Calculated properties

- Te4As3PI4 [P3m1], +0.8% axial strain in the [1-100] direction: DFT (LDA) energy relative to the unstrained structure 0.334 meV per atom, tension-positive uniaxial stress 0.482 GPa
- layered hexagonal MoMgN2, under biaxial strain of +3% in the (0001) plane, other dimensions fixed: SevenNet-0+D3(BJ) (machine-learned potential) energy relative to the unstrained structure 38.04 meV per atom, avg. in-plane stress (+ = tension) 18.86 GPa
- w-AlN, shear strain of +1.5% between the [0001] and [1-100] directions: PET-OMat-S (machine-learned potential) energy relative to the unstrained structure 0.833 meV per atom, shear stress 1.687 GPa
- brookite TiO2 [Pbca], +6.75% shear strain between [100] and [001]: DFT-PBEsol energy relative to the unstrained structure 15.72 meV per atom, shear stress 6.978 GPa